HSE06 run on 4H-CdBr2 finished: calculated smallest valence-to-conduction band separation at the same k-point = 4.06 eV, calculated electronic band gap Eg with SOC included = 3.89 eV, calculated lowest direct bandgap including spin-orbit interaction = 3.89 eV; vs experiment: CdBr2 (R-3m): band gap = 4.5 eV, band gap = 4.47 eV
r²SCAN + SOC run on Li6PS5I (space group Cc) finished: valence-band spin splitting = 0.00 meV, conduction-band spin splitting Δc = 0.00 meV
r²SCAN+U run on CuMg6ZnO8 (space group No. 123) finished: density of states at the Fermi level = 0.041 per eV per atom
r2SCAN run on Cu7As (space group No. 225) finished: 450 nm reflectance = 65 %, 550 nm reflectance = 71 %, 633 nm reflectance = 77 %, 650 nm reflectance = 78 %
r²SCAN+U run on SrCaCuO3 (space group Imm2) finished: mean atoms-in-molecules (AIM) basin volume for Sr = 15.4 Å3, mean atoms-in-molecules (AIM) basin volume for Ca = 12.1 Å3, mean atoms-in-molecules (AIM) basin volume for Cu = 11.7 Å3, mean atoms-in-molecules (AIM) basin volume for O = 13.9 Å3
r²SCAN shifted to the HSE06 gap run on Rb4CaF6 (space group R-3c) finished: lowest photon energy with direct absorption coefficient α_dir ≥ 1 μm⁻¹ = 8.00 eV, calculated excess of the optical onset over the energy gap = 0.03 eV, lowest photon energy with direct absorption coefficient α_dir ≥ 10 μm⁻¹ = 9.29 eV, α_dir(589 nm) = 0.00 per μm, maximum theoretical PV efficiency for a 0.5-micrometer-thick absorber (direct absorption only) = 0.0 %
r2SCAN run on Ni3Ge4 (space group No. 12) finished: C11 = 232 GPa, C12 = 103 GPa, C13 = 95.5 GPa, C22 = 206 GPa, C23 = 113 GPa, C33 = 230 GPa
r2SCAN run on YScRh (space group Pnma) finished: ε″ (interband, 0.5 eV) = 56, ε″ (interband, 0.75 eV) = 36, ε″ (interband, 1 eV) = 28, ε″ (interband, 1.25 eV) = 27, ε″ (interband, 1.5 eV) = 25, ε″ (interband, 2 eV) = 16
r2SCAN run on Y6Zn2Sb (space group Immm) finished: real part of the dielectric constant at a wavelength of 633 nm = -2.0, imaginary relative permittivity (2nk) at 633 nm = 15
r2SCAN run on Y2Au5Al3 (space group No. 36) finished: plasma frequency = 3.26 eV, root-mean-square Fermi velocity = 4.42 ×10⁵ m/s, ρλ = 21.8 ×10⁻¹⁶ Ω m², minimum plasma frequency = 2.18 eV, maximum plasma frequency = 4.08 eV, resistivity–mean free path product along the best axis = 13.9 ×10⁻¹⁶ Ω m²
r2SCAN run on ZrZnGa6 (space group No. 65) finished: net magnetic moment μ = 0.00 Bohr magnetons per atom
r2SCAN run on Ba2(CO3)F2 (space group No. 60) finished: C11 = 103 GPa, C12 = 53.7 GPa, C13 = 41.5 GPa, C22 = 114 GPa, C23 = 43.2 GPa, C33 = 66.1 GPa
r2SCAN run on Gd2Ni12P7 (space group No. 174) finished: mean Bader effective charge QB of Gd = 1.57 e, mean Bader effective charge QB of Ni = 0.11 e, mean Bader effective charge QB of P = -0.63 e
HSE06 run on CsBi2Br7 (space group No. 2) finished: calculated smallest valence-to-conduction band separation at the same k-point = 3.74 eV, calculated electronic band gap Eg with SOC included = 2.82 eV, calculated lowest direct bandgap including spin-orbit interaction = 2.85 eV
HSE06 run on C28H24CoN4O10 (space group P-1) finished: calculated bandgap = 2.78 eV
r2SCAN run on BaAgSF (space group No. 129) finished: non-SOC r2SCAN band gap = 1.90 eV
r2SCAN run on Ag2GaBSe4 (space group No. 82) finished: Pugh ratio (K/G) = 4.27, vl = 3.86 km/s, shear sound velocity = 1.63 km/s, mean acoustic wave velocity = 1.84 km/s, TD = 196 K, κ_min = 0.51 W/(m K)
r²SCAN+rVV10 shifted to the HSE06 gap run on KBiMgI6 (space group No. 149) finished: lowest photon energy with direct absorption coefficient α_dir ≥ 1 μm⁻¹ = 3.53 eV, calculated excess of the optical onset over the energy gap = 0.03 eV, lowest photon energy with direct absorption coefficient α_dir ≥ 10 μm⁻¹ = 3.67 eV, α_dir(589 nm) = 0.00 per μm, maximum theoretical PV efficiency for a 0.5-micrometer-thick absorber (direct absorption only) = 1.1 %
r²SCAN+U+rVV10 run on PbMnBr6 (space group No. 162) finished: first-neighbor distance r(Mn–Br) = 2.49 angstrom, first-neighbor distance r(Pb–Br) = 3.01 angstrom
r2SCAN run on Fe3Pd5 (space group No. 65) finished: logarithmic volume derivative of the magnetic moment = 0.28, bulk modulus = 179 GPa
r²SCAN+rVV10 run on La2InTe (space group No. 47) finished: density of states at the Fermi level = 0.69 per eV per atom
HSE06 run on C19H16O (space group No. 9) finished: calculated smallest valence-to-conduction band separation at the same k-point = 3.08 eV, calculated electronic band gap Eg with SOC included = 3.08 eV
r2SCAN run on Sc4Pd2CuAl (space group No. 166) (remark: metallic, and in good metals electrons carry most of the heat) finished: Pugh ratio (K/G) = 2.60, vl = 5.31 km/s, shear sound velocity = 2.68 km/s, mean acoustic wave velocity = 3.00 km/s, TD = 341 K, κ_min = 0.86 W/(m K)
r²SCAN+U run on BaFe(SeO4)2 (space group P-1) finished: Pugh ratio (K/G) = 1.87, vl = 4.37 km/s, shear sound velocity = 2.44 km/s, mean acoustic wave velocity = 2.72 km/s, TD = 336 K, κ_min = 0.89 W/(m K)